Computed values

ordered Sc<sub>0.125</sub>Al<sub>0.875</sub>N (Cm), P at an interstitial site (P<sub>i</sub>), atomically ordered alloy, each species in equilibrium with its pure elemental phase | HSE06 (remark: a lower state may be missing; not converged with the cell's size; not checked against measurements) | formation energy E<sub>f</sub> of the defect with charge -1 for a Fermi level at the top of the valence band: 8.85 eV
gaseous WF5(NiPr2)⁺, doublet, cation of: (diisopropylamido)pentafluorotungsten | ωB97X-D3(BJ) (remark: the ion is at best metastable) | W Hirshfeld charge: 1.04 e | lowest Hirshfeld partial charge on any F atom: -0.11 e | most positive F net atomic charge by Hirshfeld partitioning: -0.10 e | Hirshfeld charge of the NiPr₂ ligand: 0.52 e | Hirshfeld spin population ρ<sub>spin</sub>(W): 0.03 | minimum stockholder (Hirshfeld) spin population at an individual F atom: 0.00